Calculations on a C atom (in C9H24HfN3; bonded to 3 H, N and Hf) of the adsorbed product of the step Hf(NEtMe)4 → Hf(NEtMe)3* + NEtMe* on bare (0001)-oriented β-Si3N4 surface (areal coverage of 0.67 per square nanometer) with PBEsol ΔSCF on r²SCAN+rVV10 geometries (remark: not checked against measurements; the surface is metastable, as it has a lower form; the product may have lower forms) yield a core-level C 1s binding-energy shift (relative to C bonded to 3 H and N in gaseous Hf(NEtMe)4) of 1.85 eV. With ωB97M-V//ωB97X-D3(BJ), we obtain for gaseous Ta(NtBu)Br3 (name: tribromo(tert-butylimido)tantalum) a change in the cation's energy on relaxing from the neutral's geometry of -0.44 eV and a change in the anion's energy on relaxing from the neutral's geometry of -0.41 eV. With HSE06 on r²SCAN geometries, we obtain for an O atom (bonded to 2 In, 1 Ga and 1 Zn at 1.85 to 2.30 Å) in amorphous InGaZnO4 (sample 3, generated by quenching, no defect introduced) (remark: such values missed their lab check; a learned potential made the glass) a quadrupole coupling C_Q of ¹⁷O of -2.07 MHz. Calculations on the O atom (of those within 4 Å) whose 1s level changes most at an O vacancy holding one H (charge +1) in amorphous mixed oxide of indium, gallium and zinc in the atomic proportions 2:1:1 with HSE06 on r²SCAN geometries (remark: such values missed their lab check; a learned potential made the glass; some sites include a lasting rearrangement of the glass) yield a size of the quadrupole coupling C_Q of ¹⁷O (mean over the 4 sites where it's bonded to 3 In and 1 Ga) of 2.51 MHz. With HSE06 on r²SCAN+rVV10 geometries, we obtain for AbA-BcB-CbC-AcA-stacked 4-layer MoSe2 (sites labeled bottom to top, uppercase for anions and lowercase for cations) (remark: not checked against measurements) a mean electrostatic potential at layer 2's atoms minus layer 1's (from the bottom) of -38.3 mV, a mean electrostatic potential at layer 3's atoms minus layer 2's (from the bottom) of 0.0 mV and a mean electrostatic potential at layer 4's atoms minus layer 3's (from the bottom) of 38.3 mV. Calculations on cubic scandium dodecaboride with optB88-vdW//rev-vdW-DF2 (remark: not checked against measurements) yield a harmonic enthalpy of formation at 298 K of -0.239 eV/atom. With transition-state theory on rev-vdW-DF2//r²SCAN+rVV10, we obtain for the reaction O-H* + Ru(chd)(CO)3 → O-Ru(CO)3(chd·H)* (Ru(chd)(CO)3 = tricarbonyl(1,3-cyclohexadiene)ruthenium) at a full inhibitor layer of (dimethylamino)trimethylsilane (bound by SiMe3(NMe2) + H* → SiC3H9* + C2H7N; 0.7 per nm²) on methylated amorphous SiO2 with 2.8 Si-CH3/nm² and 1.4 OH/nm² (model of SiOCH) (10 Pa gas pressure, 1.45 nm² cell) (remark: not checked against measurements; from a constrained structure, not a true saddle; one patch of a glass that a learned potential made; the slab may have a lower form; with estimated vibrations) a log10 of the rate constant of the reaction from the adsorbed state in s⁻¹ (250 °C) of -26.3. With r²SCAN+rVV10, we obtain for a wurtzite-phase AlN (0001) layer between two grounded Ni-terminated NiAl (001) contacts (8 cation planes thick, CsCl-type NiAl strained to fit the film, abrupt single-domain model, at the interface that the polarization points away from) (remark: not checked against measurements; the electrode is strained by up to 6.0%) a distance from the film's outermost cations to the electrode's first plane of 2.37 Å, a buckling of the electrode's first plane of 0.09 Å, a Bader charge of the nearer half of the electrode of 2.85 e/nm², a mean Bader charge of the film's outermost N of -2.09 e and a greatest height of the film's N beyond its outermost cations of 0.61 Å. Calculations on adsorbed O2 on Rh(111) with preadsorbed O at 6.0 atoms/nm² (lateral cell area: 1.01 nm²) with r²SCAN+rVV10//rev-vdW-DF2 (remark: the same calculation in rev-vdW-DF2 missed its lab check on clean surfaces; an adsorbed state may be short-lived; the slab's lower magnetic state isn't used) yield a change in adsorption energy from the clean surface (positive if weaker) of 0.32 eV. With a collision-limit estimate on PBE0-D3(BJ) with Lindemann falloff, we obtain for the gas-phase reaction Al(CH3CH(CH2)CH3)I2 → Al(CH3CH(CH2)CH3)I + I (remark: not checked against measurements) a log10 of an upper bound on the rate constant in s⁻¹ (300 °C, in 100 Pa of N2) of -13.6. With ωB97M-V//ωB97X-D3(BJ), we obtain for the gas-phase dissociation SiEt(OMe)3⁺ → SiEt(OMe)2⁺ + OCH3 (remark: not checked against measurements) a dissociation energy at 0 K of 2.05 eV. With scalar-relativistic CCSD(T), we obtain for an isolated pair of neutral Mg and Tc atoms (lowest electronic state found, head-on collision, by centre-of-mass energy) (remark: not checked against measurements) a distance of closest approach (at 1 eV) of 2.172 Å, a distance of closest approach (at 3 eV) of 1.858 Å, a distance of closest approach (at 10 eV) of 1.551 Å, a distance of closest approach (at 30 eV) of 1.274 Å, a distance of closest approach (at 1000 eV) of 0.503 Å and a distance of closest approach (at 3000 eV) of 0.3322 Å. With HSE06 on r²SCAN+rVV10 geometries, we obtain for calcium and zirconium co-doped zinc blende GaN, 25 at.% Ca and 25 at.% Zr on the cation sublattice (zero stress, one Ga24Ca12Zr12N48 special quasirandom structure (SQS)) (remark: not checked against measurements) a highest filled level relative to the wurtzite phase's (aligned at the anions) of -0.05 eV and a lowest empty level relative to the wurtzite phase's (aligned at the anions) of -0.30 eV. Calculations on the reaction Al(C2H5)(acac)* → Al(acac)* + C2H5* on Al/Ni-terminated NiAl(110) (acac: acetylacetonate) with harmonic transition-state theory on RPBE//rev-vdW-DF2 yield a log10 of the forward rate constant in s⁻¹ (200 °C) of 4.9, a log10 of the forward rate constant in s⁻¹ (300 °C) of 6.2, a log10 of the forward rate constant in s⁻¹ (400 °C) of 7.1 and a log10 of the backward rate constant in s⁻¹ (300 °C, per site at unit coverages) of 10.1. With rev-vdW-DF2, we obtain for cyclo[CH(SiI)CHCHCHCH] adsorbate on the Si-terminated (10-12) surface of NbSi2 a net Bader charge on the adsorbate of -1.55 e, a work function change on adsorption (one adsorbate per 1.53 nm²) of -0.28 eV and a highest harmonic wavenumber of the adsorbate of 3115 cm-1. With rev-vdW-DF2, we obtain for the elementary step CHC* → CH* + C* over Ru(0001) in the presence of 3.9 preadsorbed N* per nm² (lateral cell area: 1.02 nm²) (remark: the layer rearranges into a higher form than its reference, and a lower one may exist; the search may have missed a lower arrangement of the layer) a C-C distance in the transition state (breaking bond) of 2.11 Å, a magnitude of the transition state's imaginary frequency (rigid slab) of 274 cm-1, a net Bader charge on the adsorbate in the transition state of -0.85 e and a zero-point correction to the forward barrier of -0.05 eV. Calculations on In substituting for C in 4H-carborundum in P63mc (Wyckoff 2b, 4 × Si at ⟨d⟩ = 1.88 Å, all Δμ = 0 relative to the elements) with rev-vdW-DF2 with HSE06 band edges (remark: not converged with the cell's size; not checked against measurements) yield a formation energy with Fermi level in mid gap of 9.49 eV and a most stable charge with Fermi level in mid gap of 1 e. With r2SCAN, we obtain for O_i defect in amorphous In-Ga-Zn oxide, cation ratio In:Ga:Zn = 4:2:3 (charge -2, as an oxide ion, with O bonded to Ga at 1.81 Å, Zn at 1.90 Å, In at 2.12 Å) (remark: a learned potential made the glass) a highest harmonic wavenumber of the defect's atoms, with the host held of 644 cm-1 and a Bader charge of that O of -1.28 e. With LAK with a full core hole on r²SCAN geometries, we obtain for the mean spectrum of 8 random O atoms in amorphous mixed oxide of indium, gallium and zinc in the atomic proportions 1:3:2 (melt-quench model no. 1, without defects, 1 eV smearing, energy calibration from the experimental ZnO peak position) (remark: not checked against measurements; a learned potential made the glass) a peak cross-section of the O K-edge absorption (1st of 2 peaks) of 1.03 Mb and a peak cross-section of the O K-edge absorption (2nd of 2 peaks) of 0.60 Mb. With HSE06 on r²SCAN geometries, we obtain for a Zn atom (bonded to 4 O; 2.51 Å from the defect) (the lower in coupling of 2 such) at interstitial H (charge -1; as a hydroxyl; nearest metals Zn at 2.5 Å, Zn at 2.5 Å, Zn at 2.6 Å, Zn at 2.6 Å and Zn at 3.1 Å) in a-GaZnO (Ga:Zn = 1:5) (remark: such values missed their lab check; a learned potential made the glass; metals trap two of the electrons, and in HSE06 such forms are almost never as stable as charge +1; includes a lasting rearrangement of the glass) a quadrupole coupling C_Q of ⁶⁷Zn of -19.8 MHz. With r²SCAN+rVV10 on rev-vdW-DF2 geometries, we obtain for an ordered monolayer of the aminosilane C14H16F17NSi (O-H* + R-SiMe2(NMe2) → O-SiMe2R* + HNMe2, R = 1H,1H,2H,2H-perfluorodecyl) on α-Al2O3(0001) (hydroxylated, 15.3 μ-OH/nm²) (packing density 2.56 molecules/nm², 2 per supercell) (remark: this kind of calculation missed its lab check; such changes were mostly too negative) a change in work function on coating (the step in the vacuum level, with no band bending) of 1.24 eV. Calculations on the band of the antisymmetric Hf-Cl stretch of Cl bonded to Hf (mixed with the motion of the slab's own bonds; one mode per cell) at the reacting site after the step N-H* + HfCl4 → N-HfCl3* + HCl on NH2/H-terminated Si(100)-(2×1) (one of each per dimer, all NH2 on the same side of the dimer row) (A_cell = 1.2 nm²) with rev-vdW-DF2 (remark: not checked against measurements; the product may have lower forms; less sure, as it couples to atoms that were held) yield an infrared intensity (per cell, field normal to the surface) of 1.6 km/mol. With r2SCAN, we obtain for Li substituting for Ga in gallium mononitride (GaN) (charge 0, Cs but nearly C3v symmetry, local vibrational mode: the 3rd highest of 5, mostly of atoms other than the defect's Li, in a phonon gap) (remark: its lab check passed, but had no case like this) a harmonic wavenumber of 418 cm-1, a harmonic wavenumber (⁶Li in place of ⁷Li at the defect's Li) of 420 cm-1 and a harmonic wavenumber (¹⁵N in place of ¹⁴N at an N 2.16 Å from the defect's Li) of 409 cm-1. With r²SCAN+rVV10 + SOC, we obtain for isolated Se adatom on an unsupported 1T-ZrSe2 monolayer (remark: one charge is never the lowest in HSE06 (negative U); such values missed their lab check) a transition level above valence band (+2/+1) of -0.42 eV, a transition level below conduction band (+2/+1) of 1.11 eV, a transition level relative to the vacuum level (+2/+1) of -6.25 eV, a transition level above valence band (+1/0) of -0.59 eV, a transition level below conduction band (+1/0) of 1.27 eV and a transition level relative to the vacuum level (+1/0) of -6.42 eV. Calculations on CO/Ge(100)-(2×1) with OH and H on opposite ends of each dimer and every OH on the same side of the row (molecularly adsorbed at 0.78 per nm²) with r²SCAN+rVV10 (remark: at best metastable, as a reacted form is lower in r2SCAN+rVV10) yield a net Bader charge on the adsorbate of 0.01 e and a vacuum level shift on adsorption of -0.05 eV. Calculations on the reaction 1/2 Ni2Si(s) + SiH2I2(g) → NiSi(s) + 1/2 SiI4(g) + H2(g) with r²SCAN+rVV10//rev-vdW-DF2 (remark: not checked against measurements) yield an electronic reaction energy of -0.23 eV, a reaction free energy with each gas at 1 bar (200 °C) of -0.39 eV, a reaction free energy with each gas at 1 bar (300 °C) of -0.42 eV and a reaction free energy with each gas at 1 bar (400 °C) of -0.45 eV. With HSE06 on r²SCAN geometries, we obtain for an O atom (bonded to 1 Ga and 3 Zn; 3.75 Å from the defect) at interstitial H (charge -1; as H on metal; nearest metals Zn at 1.7 Å, Zn at 1.8 Å, Zn at 1.9 Å, Ga at 3.1 Å and Ga at 3.5 Å) in a-GaZnO (Ga:Zn = 2:1) (remark: such values missed their lab check; a learned potential made the glass; usually not the lowest form at this charge; includes a lasting rearrangement of the glass) a quadrupole coupling C_Q of ¹⁷O of 3.43 MHz. With r2SCAN, we obtain for F on O's site in amorphous Ga-Zn oxide (Ga:Zn = 1:1) (charge +1, as a fluoride ion, with F bonded to Ga at 1.83 Å, Zn at 1.98 Å) (remark: a learned potential made the glass) a highest harmonic wavenumber of the defect's atoms, with the host held of 527 cm-1 and a Bader charge of that F of -0.77 e. With r²SCAN on HSE06 geometries, we obtain for F on O's site next to interstitial H in monoclinic HfO2 in P21/c (charge +1, spin 1/2, on the O site with 3 Hf at a mean 2.08 Å, about C1 symmetry, nucleus: F with 3 Hf at 2.15 to 2.26 Å and 1 O at 2.47 Å, part of the defect, 3.9 Å from the atom with the most spin) (remark: this charge is never the stable one; in a test radical the isotropic part was over 25% off the all-electron value) an isotropic ¹⁹F hyperfine coupling a of -0.02 MHz and an axial ¹⁹F hyperfine coupling b (A∥ = a + 2b) of 0.74 MHz. Calculations on Ti(CH3NCH2)(N(CH3)2) adsorbed on N/Ti-terminated TiN(100) with optB88-vdW//rev-vdW-DF2 (remark: the same calculation in rev-vdW-DF2 missed its lab check) yield a formation energy (against Ti(s), CH4(g), NH3(g) and H2(g)) of 1.82 eV. With harmonic transition-state theory on optB88-vdW//rev-vdW-DF2, we obtain for PtCl2(CO)2* + H* → PtCl(CO)2* + HCl* on the Si-terminated PtSi(011) surface (b < a < c) (remark: the same calculation in rev-vdW-DF2 missed its lab check on barriers; a pose with a barely broken bond is lower; further bonds break past the saddle) a log10 of the forward rate constant in s⁻¹ (200 °C, per site at unit coverages) of 4.9, a log10 of the forward rate constant in s⁻¹ (300 °C, per site at unit coverages) of 6.4 and a log10 of the forward rate constant in s⁻¹ (400 °C, per site at unit coverages) of 7.4. With PBE0-D3(BJ)//ωB97X-D3(BJ), we obtain for gaseous Ru(CO)(PF3) (name: carbonyl(trifluorophosphine)ruthenium) (remark: a ground state's spin is unsure) an electronic energy of the triplet relative to the singlet of 0.11 eV.